HSE06 gives the neutral point defect O<sub>i</sub> in YZnAsO (R-3m, No. 166) (32-atom supercell, elemental reference states) (remark: doubtful: it includes the strain energy of another functional's geometry) a defect formation energy of -1.88 eV.
HSE12s gives Ga substituting for Au in Mg2PdAu4Zn (P4/mmm) (1 in 16) (remark: doubtful) a D(E) averaged from about 0.4 eV below to about 0.4 eV above E<sub>F</sub> of 0.235 states/eV per atom.
PBEsol gives the (110) surface of RbSnCl2I (P-1) (18.4 Å film) a valence band maximum below the vacuum level of 5.93 eV.
HSE03 predicts that ordered Zr<sub>0.8</sub>Ti<sub>0.2</sub>N (I4/m, No. 87) has a calculated VBM–CBM gap of 0.00 eV.
r2SCAN+D3(BJ) predicts that Pt<sub>4</sub>SeS<sub>3</sub>O<sub>16</sub> (Imm2, No. 44) has a formation enthalpy of -0.65 eV atom⁻¹.
WC predicts that BaCuZn<sub>2</sub>(11-20) surface (R-3m, No. 166) (4.3-Å-thick slab) has a D(E) averaged from about 0.2 eV below to about 0.2 eV above E<sub>F</sub> of 0.684 states/eV per atom.
PET-MAD-S 1.6 (machine-learned potential) gives CaGe<sub>3</sub> (I4/mmm, No. 139) a volume of 20.9 A^3/atom.
MACE-MPA-0 (machine-learned potential) gives the neutral point defect P<sub>Al</sub> (site 1 of 2) in ordered Ga<sub>0.5</sub>Al<sub>0.5</sub>P (Pmm2, No. 25) (48-atom supercell, elemental reference states) a defect formation energy of 2.76 eV.
PBEsol gives the neutral point defect V<sub>Ni</sub> in Mg<sub>2</sub>Ni<sub>3</sub>B (R-3m, No. 166) (24-atom supercell, elemental reference states) a defect formation energy of 1.84 eV.
r2SCAN predicts that the neutral point defect V<sub>In</sub> in InGa<sub>3</sub>AsSb<sub>3</sub> (Cm, No. 8) (32 atoms/cell) has a mean outward relaxation of the nearest neighbours around the defect of -0.088 Å and a maximum displacement of a host atom from its unrelaxed position of 0.469 Å.
HSE06+D3(BJ) gives the point defect Sb<sub>Se</sub> (site 4 of 7) in Mo<sub>3</sub>VSe<sub>7</sub>Te (P3m1, No. 156) (1 out of 21) a D(E) averaged from about 0.4 eV below to about 0.4 eV above E<sub>F</sub> of 0.102 states/eV per atom, a spin polarisation in the vicinity of the Fermi level of -47.77 %, a net spin magnetization integrated over the cell of 3.879 Bohr magnetons and a maximum local spin moment of 1.422 Bohr magnetons.
r2SCAN+rVV10 gives Li substituting for Na in CsRbNa2S2 (P4mm) (1 in 8) a substitution energy of -0.16 eV.